First-principles data

* rhombohedral IGZO (space group R3m), As atom occupying an O lattice site, 3a site coordinated by 1 Ga and 3 Zn, average neighbour distance 1.98 Å, at the chemical potentials giving the lowest formation energy, μ_As = 0 eV and μ_O = -2.57 eV referenced to the elements: r2SCAN with HSE06 band edges (remark: an unsure finite-size correction; not checked against measurements) formation energy E<sub>f</sub> of the defect with charge +5 for a Fermi level at the top of the valence band -6.62 eV, formation energy E<sub>f</sub> of the defect with charge +4 for a Fermi level at the top of the valence band -4.11 eV, formation energy E<sub>f</sub> of the defect with charge +3 for a Fermi level at the top of the valence band -2.32 eV
* rhombohedral Sb2Te3 (space group R-3m), Ta on Sb's site, in the growth that favours it most, with chemical potentials relative to the elements of -0.84 eV for Ta and 0 eV for Sb: r2SCAN+rVV10 with HSE06 band edges (remark: an unsure finite-size correction; not checked against measurements) formation energy E<sub>f</sub> of the defect with charge +2 for a Fermi level at the top of the valence band 0.56 eV, formation energy E<sub>f</sub> of the defect with charge +1 for a Fermi level at the top of the valence band 0.86 eV, formation energy E<sub>f</sub> of the defect with charge 0 for a Fermi level at the top of the valence band 1.29 eV, defect formation energy at mid-gap 0.99 eV
* wurtzite AlN (space group P63mc), Nb on Al's site, in the growth that favours it most, with chemical potentials relative to the elements of -0.49 eV for Nb and -1.09 eV for Al: r2SCAN with HSE06 band edges (remark: not checked against measurements) formation energy E<sub>f</sub> of the defect with charge +2 for a Fermi level at the top of the valence band -3.10 eV, formation energy E<sub>f</sub> of the defect with charge +1 for a Fermi level at the top of the valence band -0.19 eV, formation energy E<sub>f</sub> of the defect with charge 0 for a Fermi level at the top of the valence band 3.46 eV, formation energy E<sub>f</sub> of the defect with charge -1 for a Fermi level at the top of the valence band 8.66 eV, formation energy E<sub>f</sub> of the defect with charge -2 for a Fermi level at the top of the valence band 14.26 eV, defect formation energy at mid-gap 2.50 eV
* 3C-carborundum, O atom occupying a C lattice site, dopant-favourable growth limit, (Δμ_O, Δμ_C) = (-4.53, -0.59) eV with respect to the elements: r2SCAN with HSE06 band edges (remark: not checked against measurements) formation energy E<sub>f</sub> of the defect with charge +2 for a Fermi level at the top of the valence band -0.63 eV, formation energy E<sub>f</sub> of the defect with charge +1 for a Fermi level at the top of the valence band 1.29 eV, defect formation energy at mid-gap 1.59 eV
* wurtzite beryllium monoxide (space group P6<sub>3</sub>mc), Zn atom occupying a Be lattice site, dopant-favourable growth limit, (Δμ_Zn, Δμ_Be) = (0, -2.67) eV with respect to the elements: r2SCAN with HSE06 band edges (remark: not converged with the cell's size; not checked against measurements) formation energy E<sub>f</sub> of the defect with charge 0 for a Fermi level at the top of the valence band 1.10 eV, formation energy E<sub>f</sub> of the defect with charge -1 for a Fermi level at the top of the valence band 10.05 eV, formation energy E<sub>f</sub> of the defect with charge -2 for a Fermi level at the top of the valence band 18.42 eV, defect formation energy at mid-gap 1.10 eV
* monoclinic ordered In<sub>0.125</sub>Al<sub>0.875</sub>N (space group Cm), Zn atom occupying an In lattice site, ordered alloy, μ(Zn) = -0.03 eV, μ(In) = 0 eV, with μ = 0 for each pure element: r2SCAN with HSE06 band edges (remark: the defect may not keep this charge in a larger cell; not checked against measurements) formation energy E<sub>f</sub> of the defect with charge +1 for a Fermi level at the top of the valence band 1.84 eV
* rutile tin(IV) oxide, Ti atom occupying a Sn lattice site, dopant-favourable growth limit, (Δμ_Ti, Δμ_Sn) = (-4.39, 0) eV with respect to the elements: r2SCAN with HSE06 band edges (remark: not checked against measurements) formation energy E<sub>f</sub> of the defect with charge +2 for a Fermi level at the top of the valence band 0.20 eV, formation energy E<sub>f</sub> of the defect with charge 0 for a Fermi level at the top of the valence band 0.38 eV, defect formation energy at mid-gap 0.38 eV
* diamond-cubic Ge (space group Fd-3m), interstitial Mn, in the growth that favours it most, with chemical potentials relative to the elements of -0.45 eV for Mn: r2SCAN with HSE06 band edges (remark: an unsure finite-size correction; a lower state may be missing; not checked against measurements) formation energy E<sub>f</sub> of the defect with charge +2 for a Fermi level at the top of the valence band 1.81 eV, formation energy E<sub>f</sub> of the defect with charge +1 for a Fermi level at the top of the valence band 2.10 eV, formation energy E<sub>f</sub> of the defect with charge 0 for a Fermi level at the top of the valence band 2.81 eV, defect formation energy at mid-gap 2.48 eV
* cristobalite-like germanium(IV) selenide (space group I-42d), O atom occupying a Se lattice site, dopant-favourable growth limit, (Δμ_O, Δμ_Se) = (-2.82, -0.42) eV with respect to the elements: r2SCAN+rVV10 with HSE06 band edges (remark: not checked against measurements) formation energy E<sub>f</sub> of the defect with charge 0 for a Fermi level at the top of the valence band 0.75 eV, formation energy E<sub>f</sub> of the defect with charge -1 for a Fermi level at the top of the valence band 3.33 eV, formation energy E<sub>f</sub> of the defect with charge -2 for a Fermi level at the top of the valence band 4.89 eV, defect formation energy at mid-gap 0.75 eV
* ferroelectric orthorhombic zirconium(IV) oxide, Cd atom occupying a Zr lattice site, dopant-favourable growth limit, (Δμ_Cd, Δμ_Zr) = (-1.42, -8.99) eV with respect to the elements: r2SCAN with HSE06 band edges (remark: not checked against measurements) formation energy E<sub>f</sub> of the defect with charge 0 for a Fermi level at the top of the valence band 3.48 eV, formation energy E<sub>f</sub> of the defect with charge -1 for a Fermi level at the top of the valence band 4.51 eV, formation energy E<sub>f</sub> of the defect with charge -2 for a Fermi level at the top of the valence band 5.62 eV, defect formation energy at mid-gap 0.12 eV
* wurtzite InN (space group P63mc), Hf on In's site, with chemical potentials relative to the elements of -4.1 eV for Hf and 0 eV for In: r2SCAN with HSE06 band edges + a hydrogenic model with r2SCAN's band mass (remark: an unsure finite-size correction; not checked against measurements) formation energy E<sub>f</sub> of the defect with charge 0 for a Fermi level at the top of the valence band -0.64 eV
* gallium(III) antimonide, Ru atom occupying a Ga lattice site, dopant-favourable growth limit, (Δμ_Ru, Δμ_Ga) = (-0.71, -0.33) eV with respect to the elements: r2SCAN+rVV10 with HSE06 band edges (remark: an unsure finite-size correction; the defect may not keep this charge in a larger cell; not checked against measurements) formation energy E<sub>f</sub> of the defect with charge -2 for a Fermi level at the top of the valence band 4.17 eV, formation energy E<sub>f</sub> of the defect with charge -3 for a Fermi level at the top of the valence band 5.69 eV
* cubic Y2O3 (space group Ia-3), Se on O's site, in the growth that favours it most, with chemical potentials relative to the elements of -4.2 eV for Se and -6.46 eV for O: r2SCAN with HSE06 band edges (remark: not checked against measurements) formation energy E<sub>f</sub> of the defect with charge +2 for a Fermi level at the top of the valence band -0.93 eV, formation energy E<sub>f</sub> of the defect with charge 0 for a Fermi level at the top of the valence band 2.83 eV, defect formation energy at mid-gap 2.83 eV
* rutile TiO2 (space group P42/mnm), Cl on O's site, in the growth that favours it most, with chemical potentials relative to the elements of -1.72 eV for Cl and -3.71 eV for O: r2SCAN with HSE06 band edges (remark: not converged with the cell's size; not checked against measurements) formation energy E<sub>f</sub> of the defect with charge +1 for a Fermi level at the top of the valence band -1.18 eV, defect formation energy at mid-gap 0.51 eV
* c-boron monoarsenide, Hf atom occupying a B lattice site, dopant-favourable growth limit, (Δμ_Hf, Δμ_B) = (-2.72, -0.24) eV with respect to the elements: r2SCAN with HSE06 band edges (remark: not checked against measurements) formation energy E<sub>f</sub> of the defect with charge +1 for a Fermi level at the top of the valence band 5.48 eV, formation energy E<sub>f</sub> of the defect with charge -1 for a Fermi level at the top of the valence band 8.43 eV, formation energy E<sub>f</sub> of the defect with charge -2 for a Fermi level at the top of the valence band 10.67 eV
* γ-indium(II) selenide (space group R3m), Si interstitial defect, at the chemical-potential limit giving the lowest formation energy, Δμ(Si) = 0 eV (elemental reference): r2SCAN+rVV10 with HSE06 band edges (remark: a lower state may be missing; not checked against measurements) formation energy E<sub>f</sub> of the defect with charge +2 for a Fermi level at the top of the valence band 1.54 eV, formation energy E<sub>f</sub> of the defect with charge 0 for a Fermi level at the top of the valence band 2.91 eV, formation energy E<sub>f</sub> of the defect with charge -1 for a Fermi level at the top of the valence band 4.08 eV, formation energy E<sub>f</sub> of the defect with charge -2 for a Fermi level at the top of the valence band 5.37 eV, defect formation energy at mid-gap 2.70 eV
* monoclinic ordered Ga<sub>0.125</sub>Al<sub>0.875</sub>N (space group Cm), Ta atom occupying an Al lattice site, ordered alloy, Wyckoff 4b, NN: 4 N, d<sub>avg</sub> = 1.89 Å, growth limit of lowest defect formation energy, Δμ(Ta) = -1.4 eV, Δμ(Al) = -1.96 eV vs. elements: r2SCAN with HSE06 band edges (remark: not checked against measurements) formation energy E<sub>f</sub> of the defect with charge +2 for a Fermi level at the top of the valence band -3.38 eV, formation energy E<sub>f</sub> of the defect with charge +1 for a Fermi level at the top of the valence band 0.01 eV, formation energy E<sub>f</sub> of the defect with charge 0 for a Fermi level at the top of the valence band 4.10 eV, formation energy E<sub>f</sub> of the defect with charge -1 for a Fermi level at the top of the valence band 9.30 eV, defect formation energy at mid-gap 1.85 eV
* h-BN (space group P63/mmc), interstitial Si, in the growth that favours it most, with chemical potentials relative to the elements of 0 eV for Si: r2SCAN+rVV10 with HSE06 band edges (remark: a lower state may be missing; not checked against measurements) formation energy E<sub>f</sub> of the defect with charge +1 for a Fermi level at the top of the valence band 3.90 eV, formation energy E<sub>f</sub> of the defect with charge 0 for a Fermi level at the top of the valence band 6.49 eV, formation energy E<sub>f</sub> of the defect with charge -1 for a Fermi level at the top of the valence band 10.49 eV, formation energy E<sub>f</sub> of the defect with charge -2 for a Fermi level at the top of the valence band 15.35 eV, defect formation energy at mid-gap 6.49 eV
* YAG (Y3Al5O12) (space group Ia-3d), In on Y's site, in the growth that favours it most, with chemical potentials relative to the elements of -2.98 eV for In and -8.43 eV for Y: r2SCAN with HSE06 band edges (remark: not checked against measurements) formation energy E<sub>f</sub> of the defect with charge +2 for a Fermi level at the top of the valence band -0.38 eV, formation energy E<sub>f</sub> of the defect with charge 0 for a Fermi level at the top of the valence band 0.35 eV, defect formation energy at mid-gap 0.35 eV
* monoclinic tungstia (space group P2<sub>1</sub>/c), B atom occupying an O lattice site, Wyckoff 4e, CN = 2 (W), ⟨d⟩ = 1.91 Å, μ = μ(pure element) for each species: HSE06 (remark: a lower state may be missing; not checked against measurements) formation energy E<sub>f</sub> of the defect with charge +4 for a Fermi level at the top of the valence band -9.73 eV
* 2H-molybdenum(IV) telluride, B atom occupying a Te lattice site, dopant-favourable growth limit, (Δμ_B, Δμ_Te) = (-0.3, -0.07) eV with respect to the elements: r2SCAN+rVV10 with HSE06 band edges (remark: not checked against measurements) formation energy E<sub>f</sub> of the defect with charge 0 for a Fermi level at the top of the valence band 2.87 eV, formation energy E<sub>f</sub> of the defect with charge -1 for a Fermi level at the top of the valence band 3.31 eV, defect formation energy at mid-gap 2.71 eV
* aluminium arsenide, Ta interstitial defect, at the chemical-potential limit giving the lowest formation energy, Δμ(Ta) = -0.38 eV (elemental reference): r2SCAN with HSE06 band edges (remark: a lower state may be missing; an unsure finite-size correction; not checked against measurements) formation energy E<sub>f</sub> of the defect with charge +4 for a Fermi level at the top of the valence band 2.44 eV, formation energy E<sub>f</sub> of the defect with charge +3 for a Fermi level at the top of the valence band 1.95 eV
* aluminium antimonide, Cl interstitial defect, at the chemical-potential limit giving the lowest formation energy, Δμ(Cl) = -2.31 eV (elemental reference): r2SCAN+rVV10 with HSE06 band edges (remark: a lower state may be missing; not checked against measurements) formation energy E<sub>f</sub> of the defect with charge 0 for a Fermi level at the top of the valence band 3.13 eV, formation energy E<sub>f</sub> of the defect with charge -1 for a Fermi level at the top of the valence band 3.24 eV, defect formation energy at mid-gap 2.36 eV
* B-ditantalum pentoxide, As interstitial defect, at the chemical-potential limit giving the lowest formation energy, Δμ(As) = 0 eV (elemental reference): r2SCAN with HSE06 band edges (remark: a lower state may be missing; not checked against measurements) formation energy E<sub>f</sub> of the defect with charge +3 for a Fermi level at the top of the valence band -5.86 eV, formation energy E<sub>f</sub> of the defect with charge +2 for a Fermi level at the top of the valence band -1.86 eV, formation energy E<sub>f</sub> of the defect with charge +1 for a Fermi level at the top of the valence band 1.37 eV, formation energy E<sub>f</sub> of the defect with charge 0 for a Fermi level at the top of the valence band 5.07 eV, formation energy E<sub>f</sub> of the defect with charge -1 for a Fermi level at the top of the valence band 8.54 eV, formation energy E<sub>f</sub> of the defect with charge -3 for a Fermi level at the top of the valence band 18.22 eV
* monoclinic hafnium(IV) oxide (space group P2<sub>1</sub>/c), Cd atom occupying a Hf lattice site, dopant-favourable growth limit, (Δμ_Cd, Δμ_Hf) = (-1.42, -9.21) eV with respect to the elements: r2SCAN with HSE06 band edges (remark: not checked against measurements) formation energy E<sub>f</sub> of the defect with charge 0 for a Fermi level at the top of the valence band 3.83 eV, formation energy E<sub>f</sub> of the defect with charge -2 for a Fermi level at the top of the valence band 5.91 eV, defect formation energy at mid-gap 0.23 eV
* ferroelectric lithium metatantalate, Cl interstitial defect, at the chemical-potential limit giving the lowest formation energy, Δμ(Cl) = -1.2 eV (elemental reference): r2SCAN with HSE06 band edges (remark: a lower state may be missing; not checked against measurements) formation energy E<sub>f</sub> of the defect with charge 0 for a Fermi level at the top of the valence band 5.85 eV, formation energy E<sub>f</sub> of the defect with charge -1 for a Fermi level at the top of the valence band 8.06 eV, defect formation energy at mid-gap 5.34 eV
* 2H-molybdenum(IV) selenide, Sn atom occupying a Mo lattice site, dopant-favourable growth limit, (Δμ_Sn, Δμ_Mo) = (-0.58, -1.52) eV with respect to the elements: r2SCAN+rVV10 with HSE06 band edges (remark: not converged with the cell's size; the defect may not keep this charge in a larger cell; not checked against measurements) formation energy E<sub>f</sub> of the defect with charge +2 for a Fermi level at the top of the valence band 3.40 eV
* 2H-WSe2 (space group P63/mmc), As on W's site, in the growth that favours it most, with chemical potentials relative to the elements of -0.34 eV for As and -1.83 eV for W: r2SCAN+rVV10 with HSE06 band edges (remark: not checked against measurements) formation energy E<sub>f</sub> of the defect with charge +1 for a Fermi level at the top of the valence band 2.92 eV, formation energy E<sub>f</sub> of the defect with charge 0 for a Fermi level at the top of the valence band 2.91 eV, formation energy E<sub>f</sub> of the defect with charge -1 for a Fermi level at the top of the valence band 3.48 eV, defect formation energy at mid-gap 2.72 eV
* C-type dysprosium sesquioxide, Cl atom occupying an O lattice site, dopant-favourable growth limit, (Δμ_Cl, Δμ_O) = (-3.86, -6.32) eV with respect to the elements: r2SCAN with HSE06 band edges (remark: the guest's 4f shell is frozen; not checked against measurements) formation energy E<sub>f</sub> of the defect with charge +1 for a Fermi level at the top of the valence band -2.60 eV, formation energy E<sub>f</sub> of the defect with charge -1 for a Fermi level at the top of the valence band 7.66 eV, defect formation energy at mid-gap 0.12 eV
* alpha-gallium sesquioxide, Cl interstitial defect, at the chemical-potential limit giving the lowest formation energy, Δμ(Cl) = -1.2 eV (elemental reference): r2SCAN with HSE06 band edges (remark: a lower state may be missing; not checked against measurements) formation energy E<sub>f</sub> of the defect with charge +2 for a Fermi level at the top of the valence band 3.84 eV, formation energy E<sub>f</sub> of the defect with charge +1 for a Fermi level at the top of the valence band 5.06 eV, formation energy E<sub>f</sub> of the defect with charge 0 for a Fermi level at the top of the valence band 8.47 eV, defect formation energy at mid-gap 7.38 eV
* tetragonal barium metatitanate, Ta atom occupying a Ti lattice site, dopant-favourable growth limit, (Δμ_Ta, Δμ_Ti) = (0, -0.64) eV with respect to the elements: r2SCAN with HSE06 band edges + a hydrogenic model with r2SCAN's band mass (remark: the perfect host is probably unstable at 0 K; not checked against measurements) formation energy E<sub>f</sub> of the defect with charge 0 for a Fermi level at the top of the valence band 0.13 eV
* diamond (carbon), Pd substitutional, chemical potentials referenced to the elemental phases: HSE06 (remark: a hybrid suits this metal reservoir poorly; not checked against measurements) formation energy E<sub>f</sub> of the defect with charge -2 for a Fermi level at the top of the valence band 20.58 eV